gaseous Ba(OH), name: hydroxobarium by binary-encounter-Bethe (BEB) theory on G0W0 levels//ωB97X-D3(BJ) (remark: not checked against measurements; too low, as an outer core shell is left out) → total electron-impact ionization cross section at 8 eV 3.68 Å², total electron-impact ionization cross section at 10 eV 4.86 Å², total electron-impact ionization cross section at 12 eV 5.91 Å², total electron-impact ionization cross section at 15 eV 6.97 Å², total electron-impact ionization cross section at 20 eV 8.01 Å², total electron-impact ionization cross section at 30 eV 8.68 Å²
sublimation 1/2 Cd2(C12H28NP2Se2)2(Me)2(s) → CdC13H31NP2Se2(g) (C12H28NP2Se2 has SMILES CC(C)P(=[Se])(N=P([Se-])(C(C)C)C(C)C)C(C)C), P-1 molecular crystal with 1 formula unit in the primitive unit cell by rev-vdW-DF2 (remark: this method missed its lab check on differences between like compounds; this functional's sublimation energies depend on the pseudopotentials) → static sublimation energy (no vibrations) 150.9 kJ/mol, sublimation enthalpy at 298 K 146.7 kJ/mol
adsorbate-free Cu(100), surface Cu atom (bonded to H and 8 Cu, and to Si of the adsorbate; 0.1 Å above the adsorbate-free surface's top heavy atom; one of 2 alike) beside the adsorbed product of the step SiH2Cl2 → SiH2Cl* + Cl*, adsorbate coverage of 0.99 per nm² by r2SCAN+rVV10 (remark: the product may have lower forms) → bond length Cu-H 1.67 Å, shortest bond length Cu-Cu 2.45 Å, longest bond length Cu-Cu 2.75 Å, bond length Cu-Si (to the adsorbate) 2.37 Å
O3* dissociation to O2* + O* on O/Ru(10-15) with an initial coverage of 8.9 O atoms/nm², slab cell with a surface area of 1.35 nm² by r2SCAN+rVV10//rev-vdW-DF2 (remark: the same calculation in rev-vdW-DF2 missed its lab check on clean surfaces' barriers; the layer rearranges into a higher form than its reference, and a lower one may exist; the search may have missed a lower arrangement of the layer; the barrier may be far too high, as the top wasn't joined to the reactant; any barrier to entering the layer is left out; no saddle, as the path falls straight to the products) → energy of the proposed path's top relative to the gas-phase reactant -2.49 eV
amorphous In-Zn oxide (In:Zn = 2:1), Zn atom (bonded to 4 O; to 5 O without the defect; 2.41 Å from the defect) at an O vacancy holding one H (charge +1; as H on metal; the missing O was bonded to 1 In and 2 Zn; nearest metals Zn at 1.9 Å, In at 1.9 Å, Zn at 2.4 Å, In at 3.4 Å and In at 3.5 Å) by HSE06 on r2SCAN geometries (remark: such values missed their lab check; a learned potential made the glass; the sign means little, as η is near 1) → quadrupole coupling C_Q of ⁶⁷Zn -25.7 MHz
luzonite Ga0.75Al0.25As (space group P-43m, cubic), Ge-for-Ga substitution, alloy with ordered site occupancies by r2SCAN with HSE06 band edges (remark: this method missed its lab check) → highest stable charge 1 e, lowest stable charge 0.00 e
non-crystalline Ga2O3, Ga atom (neighbours O at 1.83, 1.83 and 1.85 Å; H at 1.60 Å; nearest metal Ga at 2.69 Å; 1.6 Å from the defect) at interstitial H (charge -1; as H on metal; nearest metals Ga at 1.6 Å, Ga at 2.0 Å, Ga at 3.1 Å, Ga at 3.6 Å and Ga at 3.6 Å) by HSE06 on r2SCAN geometries (remark: such values missed their lab check; a learned potential made the glass; usually not the lowest form at this charge) → quadrupole coupling C_Q of ⁷¹Ga 6.9 MHz, field-gradient asymmetry η 0.85
intermediate of H2O2-mediated oxidation of the Si–Ge bond of Si(OH)2F–GeH3, a cluster model of SiGe, in water, 3 further explicit waters, etchant at 1 mol/L, multistep oxidation; at this point: adduct by B3LYP-D4/C-PCM → Si-Ge distance (bond to the leaving group) 2.406 Å
interstitial O in a-InGaZnO4 at a reduced density of 4.75 g/cm³, where the defect of charge 0 is a peroxide species, first O coordinated to Zn at 1.92 Å and In at 2.20 Å, second to In at 2.14 and 2.31 Å by r2SCAN (remark: a learned potential made the glass; not checked against measurements, and a related check on crystals missed; one site in one model; includes a lasting rearrangement of the glass) → transition level above valence band (0/-2) 0.81 eV
zinc-blende Si0.5Ge0.5, P–vacancy complex (P_Si–Vac_Si), ordered-alloy cell, N↑ − N↓ equivalent to 1 μB with defect charge 0 and 2 μB with defect charge -1 by DD-r2SCAN (remark: the spin is unsure; the same atoms are lower as another defect) → transition level above valence band (0/-1) 0.48 eV, transition level below conduction band (0/-1) 0.62 eV
cyclo-CCCHCHCCHCHCH_ads at the Rh(100) surface by RPBE//rev-vdW-DF2 (remark: the same calculation in rev-vdW-DF2 missed its lab check) → formation energy (against CH4(g) and H2(g)) 11.01 eV
wurtzite GaN (space group P63mc), Be on Ga's site next to interstitial F, charge -1, spin 1/2, about Cs symmetry, nucleus: Ga with 4 N at 1.87 to 1.96 Å, 1.87 Å from the atom with the most spin by r2SCAN on HSE06 geometries (remark: the isotropic part lacks core polarization; in a test radical the isotropic part was over 25% off the all-electron value) → isotropic ⁶⁹Ga hyperfine coupling a -103 MHz, axial ⁶⁹Ga hyperfine coupling b (A∥ = a + 2b) 1.47 MHz
SiC (space group F-43m, cubic), N_Si at the perfect screw dislocation, Burgers vector 1/2⟨110⟩, line along ⟨110⟩, core structure: glide set, reconstructed with a double period, one defect per 12.3 Å of line by dielectric-dependent r2SCAN hybrid on r2SCAN geometries (remark: the same calculation in r2SCAN missed its lab check in Si; the core shifts or is rebuilt, so it depends on the defects' spacing) → binding energy to the dislocation (positive if they attract, charge +1) 2.96 eV
amorphous In-Ga-Zn oxide (In:Ga:Zn = 3:1:1), In atom (bonded to 4 O; to 5 O without the defect; 2.46 Å from the defect) at an O vacancy holding two H (charge +2; as one H on metal and a hydroxyl; the missing O was bonded to 4 In; nearest metals In at 2.1 Å, In at 2.5 Å, In at 2.6 Å, In at 3.1 Å and In at 3.7 Å) by r2SCAN (remark: such values missed their lab check, which had only other elements; a learned potential made the glass) → quadrupole coupling C_Q of ¹¹⁵In -279 MHz, field-gradient asymmetry η 0.83
bare bixbyite In2O3(111), F atom (bonded to Mo; one of 4 alike) of intact adsorbed MoF6, coverage 0.56 per nm² by r2SCAN+rVV10 (remark: partly dissociated, with a bond stretched by over 18%; at best metastable, as a reacted form is lower; a bond of the surface opens) → bond length F-Mo 1.85 Å, height above the adsorbate-free surface's top heavy atom 2.8 Å
α-cristobalite SiO2(101) with 4.9 single silanols per nm², band of the bend of OH bonded to Si (the highest in wavenumber of 3 such; one mode per cell) at the reacting site after the step Si-O-H* + HfCl4 → Si-O-HfCl3* + HCl (earlier: SiCl4 binds at O-H and loses Cl as HCl, then H2O replaces the grafted group's Cl with OH, releasing HCl (three times)), 1.6 nm² cell by PBEsol (remark: not checked against measurements; the product may have lower forms) → infrared intensity (per cell, field normal to the surface) 9.3 km/mol
the reaction SiHCl3* → SiHCl2* + Cl* on Ni/Si-terminated NiSi(010) (axes b < a < c) by RPBE//rev-vdW-DF2 (remark: not checked against measurements) → reaction energy (each species adsorbed separately) -0.50 eV
reaction Al(iPr-amd)(C2H5)* → Al(iPr-amd)* + C2H5* on Al-terminated NiAl(100), iPr-amd: N,N'-diisopropylacetamidinate by optB88-vdW//rev-vdW-DF2 (remark: the same calculation in rev-vdW-DF2 missed its lab check; the barrier may be far too high, as the top wasn't joined to the reactant; no saddle, as the path falls straight to the products) → energy of the proposed path's top above the adsorbed reactant 1.13 eV
pyridine adsorbed on InP(100)-(2×2), ending in P dimers with one H each, coverage 0.72 per nm², intact by RPBE-D3//r2SCAN+rVV10 (remark: not checked against measurements) → adsorption energy (negative if bound) -0.56 eV
Si3N4 (amorphous, surface NH2: 4.3 nm⁻², surface NH: 4.3 nm⁻²), etch step (*N)3Si(NH2) + HF(g) + H2O(g) → (*N)2SiF(NH2) + *NH + H2O(g) (HF breaking the Si-N back bond, with H2O as the proton's relay), initial coordination shell of the reacting Si: 4 N at 1.72, 1.75, 1.77 and 1.77 Å, scissile bond 1.77 Å, supercell area 1.16 nm² by transition-state theory on HSE06-D3(BJ)//r2SCAN+rVV10 (remark: r2SCAN+rVV10 missed its lab check on barriers; a higher saddle may lie on the way; a lower path may exist; a proton is already shared or passed in the adsorbed state; its edge-sharing tetrahedra may be unusually reactive; one patch of a glass that a learned potential made; one site of one small amorphous model; the surface is metastable, as it has a lower form) → log10 of the rate constant of crossing the barrier in s⁻¹ (from the adsorbed state, 25 °C) -21.9, log10 of the rate constant of crossing the barrier in s⁻¹ (from the adsorbed state, 250 °C) -6.8, log10 of the rate constant of crossing the barrier in s⁻¹ (from the adsorbed state, 600 °C) 1.2
SiO2 on Si(110), Si atom (bonded to 2 H at 1.48 to 1.50 Å and 2 Si at 2.33 to 2.34 Å; bonded to the added H; 0.1 Å into the Si from the interface) at interstitial H (charge -1; 1.3 Å into the amorphous SiO2 from the interface) in a stack by r2SCAN ΔSCF on HSE06 geometries (remark: atoms' shifts narrowly missed their lab check; one small model of the interface; the frozen core made Si's shifts 12% too large in test molecules) → core-level Si 2p binding-energy shift (relative to the mean line inside the Si without the defect) -0.42 eV
C-substituted AlP (F-43m, 3.12% C occupancy on the P site, 7.6×10²⁰ cm⁻³), neutral dopants in a periodic supercell, undoped r2SCAN lattice parameters, without SOC by r2SCAN (remark: not checked against measurements) → Fermi level below the valence band edge 0.121 eV, Fermi level below the conduction band edge 2.043 eV
single P adatom on the Zn(0001) surface by transition-state theory on PBEsol (remark: the same calculation in r2SCAN+rVV10 missed its lab check on barriers; the prefactor is assumed, and may be tenfold off) → rate per path of hopping in the easiest direction (25 °C) 3.6e+08 s⁻¹, rate per path of hopping in the easiest direction (100 °C) 3.2e+09 s⁻¹, rate per path of hopping in the easiest direction (250 °C) 4.2e+10 s⁻¹, rate per path of hopping in the easiest direction (400 °C) 1.9e+11 s⁻¹
otherwise H-covered Si(001)-2×1, band of the bend of SiH bonded to Ge and two Si (2 modes per cell) at the reacting site after the step GeH4(g) → GeH3* + H* (at the two atoms of one dimer (bare Si and bare Ge)), 2.4 nm² cell by PBEsol (remark: not checked against measurements; the product may have lower forms) → infrared intensity (per cell, field normal to the surface) 0.5 km/mol
anatase TiO2 (space group I41/amd), N on O's site, net spin 0 μB at charge +5 and 1 μB at charge +4 by DD-r2SCAN (remark: it has rearranged away from the named sites; one charge is never the lowest (negative U); such values missed their lab check) → vertical emission energy if radiative (electron capture at charge +5) 0.21 eV, vertical photoionization energy (electron release from charge +4) 3.26 eV
gaseous NiF, name: nickel monofluoride by binary-encounter-Bethe (BEB) theory on G0W0 levels//ωB97X-D3(BJ) (remark: not checked against measurements) → electron-impact ionization rate coefficient (Maxwellian electrons, kT = 2 eV) 2e-16 m³/s, electron-impact ionization rate coefficient (Maxwellian electrons, kT = 3 eV) 1.4e-15 m³/s, electron-impact ionization rate coefficient (Maxwellian electrons, kT = 5 eV) 8.2e-15 m³/s, electron-impact ionization rate coefficient (Maxwellian electrons, kT = 10 eV) 3.9e-14 m³/s
amorphous In-Ga-Zn-O (In:Ga:Zn = 2:1:3), O atom (bonded to 1 In and 3 Zn; 2.82 Å from the defect) at interstitial H (charge -1; as H on metal; nearest metals Zn at 1.7 Å, In at 1.8 Å, Zn at 2.7 Å, Zn at 2.8 Å and Zn at 3.0 Å) by HSE06 on r2SCAN geometries (remark: such values missed their lab check; a learned potential made the glass; usually not the lowest form at this charge; includes a lasting rearrangement of the glass) → quadrupole coupling C_Q of ¹⁷O -3.28 MHz
Al3YN4 (space group Cm, monoclinic), Li-for-Y substitution, alloy with ordered site occupancies by HSE06 (remark: the host's gap may be too narrow) → transition level above valence band (+2/+1) 0.46 eV, transition level below conduction band (+2/+1) 3.27 eV
zinc-blende ZnS (space group F-43m, cubic), Co-for-Zn substitution, N↑ − N↓ equivalent to 3 μB at q = 0 and 2 μB at q = -1 by r2SCAN (remark: such values missed their lab check) → relaxation energy (charge 0, from the geometry of charge -1) 0.27 eV, Huang Rhys factor (charge 0, from the geometry of charge -1) 12, effective phonon energy (charge 0, along the 0/-1 configuration coordinate) 19 meV, relaxation energy (charge -1, from the geometry of charge 0) 0.25 eV, Huang Rhys factor (charge -1, from the geometry of charge 0) 11, effective phonon energy (charge -1, along the 0/-1 configuration coordinate) 18 meV
argutite (GeO2), Ga–Ga complex (Ga_Ge–Ga_Ge), charge 0, spin 1, about Cs symmetry, nucleus: O with 3 Ge at 1.89 to 1.90 Å, 2.61 Å from the atom with the most spin, mean of 2 alike by PBEsol on HSE06 geometries (remark: not a gapped ground state in this method) → isotropic ¹⁷O hyperfine coupling a -1.43 MHz, axial ¹⁷O hyperfine coupling b (A∥ = a + 2b) -3.61 MHz, quadrupole coupling eQVzz/h of ¹⁷O 7.02 MHz, net spin on the atom (in its Voronoi cell) 0.045 electrons
amorphous In-Ga-Zn-O (In:Ga:Zn = 5:1:3), O atom (neighbours Zn at 1.92 Å (which has 3 O), In at 2.08 Å (5 O), In at 2.15 Å (5 O), In at 2.57 Å (5 O); 2.55 Å from the defect) at an O vacancy holding one H (charge -1; as H on metal; the missing O was bonded to 4 In; nearest metals In at 1.7 Å, In at 1.8 Å, In at 2.2 Å, In at 2.4 Å and Zn at 3.2 Å) by r2SCAN (remark: such values missed their lab check; a learned potential made the glass; it may ionize in a larger cell; metals trap two of the electrons, and in HSE06 such forms are almost never as stable as charge +1) → quadrupole coupling C_Q of ¹⁷O 2.59 MHz, field-gradient asymmetry η 0.15
Hf0.5Zr0.5O2:(Y,F) in the polar Pca2₁ phase, 12.5% cation-site Y and 6.25% anion-site F, cell and ions relaxed to zero stress, single Hf14Zr14Y4O60F4 SQS cell by r2SCAN+rVV10 → mean Born effective charge of Y 3.98 e, mean Born effective charge of Hf 5.16 e, mean Born effective charge of Zr 5.26 e, mean Born effective charge of O -2.59 e, mean Born effective charge of F -1.54 e